DFT results

r2SCAN meta-GGA run on unsaturated bond on a C atom bonded to three Si atoms, close to the interface of SiO2 on the polar faces of 4H-SiC, model 2, distance from interface 2 0.9 Å, within 4H-SiC, (000-1) C-face in contact with SiO2 (remark: one site in one model; the same calculation in HSE06 failed its lab check) finished: 0/-1 CTL referenced to the 4H-SiC VBM = 1.38 eV